antiparallel PtSe2 homobilayer with the stacking sequence AbC AcB, under -2% biaxial strain, stacking listed bottom to top, anions in uppercase / optB86b-vdW (remark: not checked against measurements) / potential step (top vacuum minus bottom vacuum): 80.1 mV / interlayer shear mode (SM) frequency for rigid layers: 17.4 cm^-1 / interlayer breathing mode of rigid layers: 25.5 cm^-1 / V_top − V_bottom (mean electrostatic potential at each layer's atoms): 68.1 mV
amorphous In-Ga-Zn oxide (In:Ga:Zn = 1:2:1), O atom (neighbours Ga at 1.81 Å (which has 3 O), Zn at 1.98 Å (4 O), In at 2.12 Å (5 O); 2.99 Å from the defect) at an O vacancy (charge +1; the missing O was bonded to 1 In, 2 Ga and 1 Zn; nearest metals Ga at 1.8 Å, In at 1.9 Å, Ga at 2.1 Å, Zn at 2.5 Å and Zn at 3.5 Å) / HSE06 on r²SCAN geometries (remark: not checked against measurements; a learned potential made the glass; this form is never the stable one in HSE06) / A_iso(¹⁷O): -35.5 MHz / smallest-magnitude principal component of the oxygen-17 hyperfine interaction: -21.9 MHz / ¹⁷O hyperfine tensor eigenvalue of second-largest magnitude: -22.3 MHz / largest-magnitude ¹⁷O A-tensor principal component: -62.4 MHz
solution-phase reaction Si(OH)3(CH3) + HF → CH4 + SiF(OH)3 (solvent: water), in pure water, 1 M undissociated molecules, continuum solvation only / ωB97M-V/C-PCM//B3LYP-D4 (remark: checked against only a few measurements) / ΔG at 25 °C: -139.3 kJ mol⁻¹
hydroxylated m-ZrO2(-111) slab with 4.5 bridge-bonded OH per nm² of surface, O atom (bonded to H and C, and to Zr of the surface; donating an H bond to O) of intact adsorbed iPrOH, adsorbed at an areal density of 0.75/nm² / PBEsol ΔSCF on r²SCAN+rVV10 geometries (remark: its lab check passed, but had no case like this; a bond of the surface opens) / O 1s core-level binding energy (CLBE, from the surface's pre-adsorption vacuum level, aligned to one measured peak): 537.10 eV / O 1s binding energy shift relative to the substrate peak: 2.27 eV
4H-SiC in P63mc, O on C's site next to P on Si's site, in its lowest form at each charge / HSE06 (remark: not checked against measurements) / (2+/+) CTL above the VBM: 0.90 eV / pressure coefficient of the (+2/+1) transition level relative to the valence band maximum: 5 meV/GPa / pressure coefficient of E_C − ε(+2/+1): -3 meV/GPa
transition state of the gas-phase protolysis RuCp2 + HCOOH → Ru(HCOO)Cp + CpH, reaction path with 2S+1 = 1 / ωB97X-D3(BJ) / breaking ruthenium–carbon bond distance: 2.19 Å / Mayer bond order of the breaking Ru–C bond: 2.11 / breaking hydrogen–oxygen bond distance: 1.83 Å / Mayer bond order of the breaking H–O bond: 0.07 / r_Ru–O (forming bond): 2.93 Å / Mayer bond order of the incipient Ru···O bond: 0.15
dissociation step *Ti(NH2)F4 → *TiF4 + *NH2 on the (100) facet of TiN terminated by both N and Ti / RPBE//rev-vdW-DF2 (remark: this method puts whole depositions too far uphill) / Δ_rE for separately adsorbed species: 0.49 eV
amorphous Ga-Zn mixed oxide with a molar Ga-to-Zn ratio of 5:1, Ga atom (bonded to 4 O at 1.81 to 1.85 Å), quenched structure 1, no defects / r²SCAN with semicore states (remark: such values missed their lab check; a learned potential made the glass) / ⁷¹Ga C_Q: -10.9 MHz
free pair of neutral magnesium and iridium atoms, lowest-lying state found, central collision (b = 0), energy in the centre-of-mass frame / scalar-relativistic r²SCAN (remark: not checked against measurements; lacks spin-orbit coupling, which matters here) / distance of closest approach at 1 eV: 1.840 Å / distance of closest approach at 3 eV: 1.728 Å / distance of closest approach at 10 eV: 1.524 Å / distance of closest approach at 30 eV: 1.278 Å / distance of closest approach at 100 eV: 1.012 Å
amorphous In-Ga-Zn-O (In:Ga:Zn = 1:1:2), Zn atom (bonded to 4 O; 3.26 Å from the defect) at an O vacancy holding one H (charge +1; as H on metal; the missing O was bonded to 1 Ga and 2 Zn; nearest metals Ga at 1.8 Å, Zn at 2.0 Å, Zn at 2.5 Å, Zn at 3.5 Å and Zn at 3.7 Å) / r²SCAN (remark: such values missed their lab check; a learned potential made the glass) / C_Q (e²qQ/h) of ⁶⁷Zn: 14.4 MHz / quadrupole asymmetry parameter η: 0.68
gas-phase DI process e⁻ + Mo(CO)5(N2) → 2e⁻ + Mo(CO)5⁺ + N2 / ωB97M-V//ωB97X-D3(BJ) (remark: not checked against measurements; far from the other functionals) / thermochemical reaction threshold ΔE(0 K): 8.62 eV
wurtzite AlN in P6_3mc, Zn incorporated on the Al sublattice next to a N monovacancy, charge state 0 / r²SCAN (remark: such values missed their lab check, which had only other elements) / initial-state E_B(defective) − E_B(pristine) for Al 2p, averaged over 3 atoms 2.4 Å from the defect center: 0.66 eV / ΔE_B(Al 2p) w.r.t. perfect bulk (initial-state approx., 1 atom, 2.9 Å from defect center): -0.18 eV / initial-state E_B(defective) − E_B(pristine) for Al 2p, averaged over 2 atoms 3.3 Å from the defect center: -0.18 eV